trirutile O6Ta2V was studied in r2SCAN meta-GGA (remark: not the ground state), where its highest spin moment of any atom equals 2.213 μB.
Within DFT (PBEsol), Ag2Pt5Rh2 (Imm2) is found to have a computed energy band gap of 0.0 eV.
Within r²SCAN+rVV10, N2NiY2 (I4/mmm) is found to have an E_form of -1.5 eV atom⁻¹.
Within DFT (PBEsol), the (100) MgS2TeZn2 surface (Imm2) (8.0-Å-thick slab) is found to have a surface energy per unit area of 0.3 J/m².
Y4Au4Si3Ge (Cm) was studied in PET-OMAD-S (machine-learned potential), where its S-wave velocity of the polycrystalline material equals 2.268 km/s and its elastic Debye temperature θD equals 278.0 K.
A neutral Pb-on-Zr antisite (5-fold site) in Zr5Pb3 (P63/mcm) (32-atom cell, Pb-rich) was studied in HSE06 hybrid DFT (remark: doubtful: it includes the strain energy of another functional's geometry), where its defect formation enthalpy ΔHf equals 1.5 eV.
The Zn_As defect (site 1 of 4) in anorpiment (arsenic trisulfide) (P-1) (on 1 of 16 sublattice sites) was studied in PBEsol+D3(BJ) (remark: doubtful: it includes the strain energy of another functional's geometry), where its energy of substitution equals 0.6 eV.
the (100) InSbSe3 surface (Pnma) (5.0-Å-thick slab) was studied in DFT-LDA, where its electron affinity equals 4.9 eV.
Within HSE06 hybrid DFT, the I_Br defect in BiBrSr4Te2 (I4/mmm) (on 1 of 4 sublattice sites) is found to have a computed largest Eg near the Fermi energy of 1.640 eV and a computed gap between the highest occupied and lowest unoccupied levels of 1.640 eV.
GaO3Si (P-31m) was studied in DFT (PBEsol), where its effective mass of electrons equals 0.39 mₑ.
The Ga_Zr^× defect in GaSb3Zr2 (P-4m2) (24 atoms per supercell, pure elements as reference) was studied in r2SCAN meta-GGA, where its defect formation enthalpy ΔHf equals 3.7 eV.
Within DFT (PBEsol), the Mg_Cr defect in beta-chromium arsenate (on 1 of 8 sublattice sites) is found to have a total spin moment ms of the cell of 20 μB and a highest spin moment of any atom of 2.405 μB.
Within rev-vdW-DF2, SbScSe3 (R3m) is found to have a computed energy band gap of 0.9 eV.
the (010) CLiNS surface (Pnma) (7.3-Å-thick slab) was studied in N12-SX (remark: doubtful: the cells may differ in a second way, such as a distortion that only some of them made, so their differences needn't come from the stated change), where its electron affinity equals 1.5 eV.
A (001)-cut slab of Al2Au2Cu3 (~13 Å thick, indexed on the ordered crystal's axes, outermost Al replaced by Ga) was studied in DFT (PBEsol), where its average DOS within approximately ±0.2 eV of the Fermi level equals 0.389 states/eV per atom.
Within HSE06 hybrid DFT, Al2O8SnW (Cm) is found to have a computed largest Eg near the Fermi energy of 3.471 eV and a computed gap between the highest occupied and lowest unoccupied levels of 3.471 eV.